DFT results

[r2SCAN meta-GGA] HfC (hafnium carbide) (space group #225), Mg in an interstitial position: QTAIM atomic charge q(Mg) = 1.54 e, local magnetic moment on Mg = 0 μ_B, relaxation volume = 18.1 Å³, d_min(Mg-C) = 2.05 Å, d_min(Mg-Hf) = 2.33 Å
[r2SCAN meta-GGA] an extra Mg atom in amorphous Mo2C, relaxed from the largest voids, mean over sites (remark: a learned potential made the glass): net Bader charge on Mg in the relaxed resting position = 1.57 e, QTAIM atomic volume of Mg at the equilibrium position = 4.6 Å³, m_Mg at the local minimum = 0 μ_B, nearest-neighbour distance from Mg at its equilibrium position = 2.13 Å
[r2SCAN meta-GGA] an extra Mg atom in hydrogenated amorphous carbon (a-C:H) with 36% H, charge +2, mean over cells' lowest sites (remark: the glass is a bond-switching model; charge or spin leaves the guest in some cells): Bader effective charge of Mg, positive for electron loss = 1.71 e, total magnetization = 0.0 μ_B